First-principles data

[evGW0@PBEsol] GaSe (space group Pnnm, No. 58): calculated Eg^dir = 2.486 eV [experimental value: GaSe (phase not stated): smallest direct gap 2.13 eV (single crystal, 10 K, direct, at zone centre, n=1 exciton energy plus binding energy, excitonic reflection spectrum)]
[r2SCAN+rVV10] InScY2N4 (space group P4/mmm, No. 123), ε_biax = -1.5% in the (001) plane, all other strains zero: calculated Eg^dir = 0.438 eV
[M06-SX] FrNa2AsTe4 (space group I-42m): calculated Eg^dir = 1.383 eV
[revPBE0] SnSi5 (space group I-4m2, No. 119), +1.5% uniaxial strain parallel to [001]: calculated Eg^dir = 1.679 eV